- RaCaScSbO6 (F-43m, no. 216): revTPSS (remark: doubtful: the cell and its end members may not have kept one structure) enthalpy of mixing ΔH_mix from the Fm-3m end members Ra2ScSbO6 and Ca2ScSbO6 20.14 meV/atom
- La3Al4Ge2 (C2/m, no. 12), Bi dopant on a Ge site (BiGe), site fraction 1/6: HSE ΔE_sub 0.81 eV
- ScPO3 (R3m, no. 160): rSCAN average volume per atom 14.1 A^3/atom
- Hf2CuGa (Fm-3m, no. 225): GGA-PBEsol K_0 138 GPa
- Ta2Mo2C3(010) surface (C2/m, no. 12), 6.2 Å thick film: r²SCAN electron work function 3.89 eV
- La5NiTe2(010) surface (Pbam, no. 55), 12.5 Å thick film: HSEsol calculated VBM–CBM gap 0.00 eV
- RuH (Fm-3m), (110) surface, 5.6 Å film: HSE electron work function 4.54 eV
- ScGe3 (Cmcm), (001) surface, 3.8 Å film: HSE electron work function 4.17 eV
- Pt3Cu2Al10 (C2/m, no. 12), neutral Al vacancy (VAl) (site 2 of 5), 45-atom cell, μ_i = μ_i(pure element): GGA-PBEsol energy of formation 2.32 eV
- LiNbIrAl (F-43m, no. 216): r2SCAN+SOC calculated minimum direct energy gap 0.986 eV
- ZnCdMnNbO6 (P1): MACE-MPA-0 (machine-learned potential) average volume per atom 11.9 A^3/atom
- Pd3Zn2Al2(0001) surface (R-3m, no. 166), 20.4 Å thick film: HSE N(E) within ~0.2 eV of E_F 0.236 states/eV per atom
- Hf8Sn (I4/mmm): OFR2 N(E) within ~0.2 eV of E_F 0.989 states/eV per atom
- RuSb (Pnma), (010) surface, 7.6 Å film: GGA-PBEsol ⟨d_NN⟩ 2.575 Å, film thickness (nucleus to nucleus) 5.914 Å, minimum interatomic distance 2.559 Å
- Cd5ZnSe6(10-10) surface (P31m, no. 157), 12.8 Å thick film: GGA-PBEsol valence band maximum below the vacuum level 5.72 eV
- Zr2Sn (Pnma), (100) surface, 5.9 Å film: HISS calculated VBM–CBM gap 0.00 eV
- Cs2AgCoI5Cl (Cm, no. 8): HSE volumetric mass density 4.535 g/cc, ⟨d_NN⟩ 2.802 Å, a-axis lattice constant 13.99 Å, b-axis lattice constant 8.030 Å, c 7.229 Å, β (conventional cell) 96.00 °
- Mg2SiO4 (P-3m1, no. 164), Nb dopant on a Si site (NbSi), site fraction 1/6: AM05 total spin magnetic moment of the cell 0.998 Bohr magnetons, maximum local spin moment 0.773 Bohr magnetons
- V2Cr2GaSe8 (Imm2), (110) surface, 5.0 Å film: r²SCAN conduction band minimum below the vacuum level 5.38 eV
- Pr2Ni2O3N (Fmmm, no. 69): HSE (remark: doubtful) magnetic moment per atom 0.38 μB/atom
- LiH3O2 (C2/m, no. 12), N dopant on an O site (NO) (3-fold site), site fraction 1/16: r2SCAN+D3(BJ) total spin magnetic moment of the cell 1 Bohr magnetons, maximum local spin moment 0.169 Bohr magnetons
- Mg5S3TeSe (Imm2, no. 44): MS2 (remark: doubtful: it includes the strain energy of another functional's geometry) enthalpy of mixing ΔH_mix from the Immm end members Mg5S3Se2 and Mg5S3Te2 13.17 meV/atom
- ZnMoF6(11-20) surface (R-3, no. 148), 7.8 Å thick film: PET-OMat-S (machine-learned potential) surface energy per unit area 0.58 J/m2
- Ti3VMoC5 (Cm, no. 8): r2SCAN+SOC N(E) within ~0.4 eV of E_F 0.344 states/eV per atom, enthalpy of mixing ΔH_mix from the C2/m end members Ti3V2C5 and Ti3Mo2C5 -2.983 meV/atom